Compound, Symmetry, System, Theory, D(E) averaged from about 0.4 eV below to about 0.4 eV above E_F [states/eV per atom]
cubic Bi2Pd, #205, "lead-for-bismuth substitution, 1 in 16", optB86b-vdW, 0.513
Sr2CaPd4Sb3, C222, "In substituting for Pd (site 2 of 3), 1 in 12", vdW-DF2, 0.419
cubic InNiRhZr, #216, "cadmium-for-indium substitution, 1 in 8", DFT-HSE06, 0.592
titanium(III) nitride, -, -, OFR2, 0.421